Calculated properties

Crystal	Space group	Method	Plasma frequency [eV]	Rms Fermi velocity [×10⁵ m/s]	Resistivity times mean free path [×10⁻¹⁶ Ω m²]
SrPt4In	#216	r²SCAN	3.80	5.75	20.3